## vacant O site near the boundary between non-crystalline ZrO₂ and non-crystalline SiO₂, 0.6 Å from interface 2 in a-ZrO₂, coordinated by 1 Si and 2 Zr
hybrid DFT (HSE06) results
remark: one site in one model; the glass itself may hold the carrier; includes a wider rearrangement of the stack; not converged with the cell's size; this method missed its lab check; includes rebonding
vertical transition level relative to the a-ZrO₂ valence band maximum, q = -2 → -1: 3.81 eV
lattice relaxation energy following the vertical -2 → -1 transition: 1.14 eV
configuration-coordinate difference ΔQ between the -1 and -2 charge states: 6.5 amu^½ Å